Calculated properties

## cubic intermetallic TiNb3Li4 (space group Im-3m, #229)
r2SCAN meta-GGA results
electronic DOS in a window of about ±0.2 eV centered on the Fermi energy: 0.499 states/eV per atom

## monoclinic calcium zirconium cobalt silicide (CaZrCo4Si4) (space group C2/m, #12)
PW91 results
remark: doubtful: the average over energy may be far from the value at the Fermi level itself, and can even change the other way
electronic DOS in a window of about ±0.2 eV centered on the Fermi energy: 0.537 states/eV per atom

## TaPtS4 (space group P2/m), at 1.5 GPa
r2SCAN+D3(BJ) results
electronic DOS in a window of about ±0.2 eV centered on the Fermi energy: 0.534 states/eV per atom

## VSeTe, freestanding sheet, +1.5% uniaxial strain in its plane, at right angles to a shortest lattice vector
DFT (PBEsol) results
electronic DOS in a window of about ±0.2 eV centered on the Fermi energy: 0.401 states/eV per atom
spin polarization near EF: -15.23 %
highest spin moment of any atom: 0.785 μ_B
strain-induced change in total energy: 1.550 meV/atom
uniaxial stress (tension positive): 1.027 N/m